Computed values

Q: What does r²SCAN+rVV10 give for a free-standing (101) film of 6 cation layers cut from tetragonal (P42/nmc) HfO2 (indexed on a 3.6 × 3.6 × 5.2 Å cell, bare, doped with 2 N for O and 1 O vacancy per 45 Å² cell, dopants in the second cation layer) (remark: not checked against measurements; the doped film is only metastable)?
A: The mean Δ bond vector, doped vs undoped, in cation layer 1 from the dopant-side face is 0.49 Å, the mean Δ bond vector, doped vs undoped, in cation layer 2 from the dopant-side face is 0.25 Å, the mean Δ bond vector, doped vs undoped, in cation layer 3 from the dopant-side face is 0.08 Å, the mean Δ bond vector, doped vs undoped, in cation layer 4 from the dopant-side face is 0.02 Å, the mean Δ bond vector, doped vs undoped, in cation layer 5 from the dopant-side face is 0.01 Å and the mean Δ bond vector, doped vs undoped, in cation layer 6 from the dopant-side face is 0.00 Å.

Task: estimate the r²SCAN+rVV10 result for an unsupported (001) nanosheet comprising 6 cationic layers of orthorhombic Pca21-HfO<sub>2</sub> (polar axis c, 1×2 cell, with 2 × (OH⁻ added on the positive face and H⁺ added on the negative face), doped with 1 Y for Hf and 1 interstitial H per 52 Å² cell, dopants in the middle layers) (remark: not checked against measurements).
Answer: average bond-vector distortion on doping, cation layer 1 counted from the P⁺ face 0.01 Å, average bond-vector distortion on doping, cation layer 2 counted from the P⁺ face 0.01 Å, average bond-vector distortion on doping, cation layer 3 counted from the P⁺ face 0.04 Å, average bond-vector distortion on doping, cation layer 4 counted from the P⁺ face 0.15 Å, average bond-vector distortion on doping, cation layer 5 counted from the P⁺ face 0.49 Å and average bond-vector distortion on doping, cation layer 6 counted from the P⁺ face 0.62 Å

Task: estimate the r²SCAN+rVV10 result for a free-standing (110) film of 6 cation layers cut from rutile (P42/mnm) TiO2 (2×1 cell, bare, doped with 1 Ca for Ti and 1 O vacancy per 38 Å² cell, dopants in the second cation layer) (remark: not checked against measurements; includes a move of the O vacancy to the surface).
Answer: mean Δ bond vector, doped vs undoped, in cation layer 1 from the dopant-side face 1.02 Å, mean Δ bond vector, doped vs undoped, in cation layer 2 from the dopant-side face 0.42 Å, mean Δ bond vector, doped vs undoped, in cation layer 3 from the dopant-side face 0.07 Å, mean Δ bond vector, doped vs undoped, in cation layer 4 from the dopant-side face 0.03 Å, mean Δ bond vector, doped vs undoped, in cation layer 5 from the dopant-side face 0.01 Å and mean Δ bond vector, doped vs undoped, in cation layer 6 from the dopant-side face 0.01 Å

Q: What does r²SCAN+rVV10 give for an unsupported (-111) nanosheet comprising 6 cationic layers of m-Hf<sub>0.5</sub>Zr<sub>0.5</sub>O<sub>2</sub> (P21/c) (Hf and Zr in alternate planes, with 2 H2O taken up on each face, doped with 1 Ge for Hf per 44 Å² cell, dopants in the middle layers) (remark: not checked against measurements; sensitive to the arrangement of H)?
A: The dopant-induced mean bond-vector change of cation layer 1 (layers counted from the face with the higher vacuum level prior to doping) is 0.03 Å, the dopant-induced mean bond-vector change of cation layer 2 (layers counted from the face with the higher vacuum level prior to doping) is 0.05 Å, the dopant-induced mean bond-vector change of cation layer 3 (layers counted from the face with the higher vacuum level prior to doping) is 0.11 Å, the dopant-induced mean bond-vector change of cation layer 4 (layers counted from the face with the higher vacuum level prior to doping) is 0.22 Å, the dopant-induced mean bond-vector change of cation layer 5 (layers counted from the face with the higher vacuum level prior to doping) is 0.09 Å and the dopant-induced mean bond-vector change of cation layer 6 (layers counted from the face with the higher vacuum level prior to doping) is 0.04 Å.